DFT results

## Sn2GeS2Se4, two-dimensional structure
PBEsol results
remark: doubtful: the reference from which the result counts may be unsound
energy of mixing from Sn3S2Se4 and Ge3S2Se4 as such sheets: 12.11 meV/atom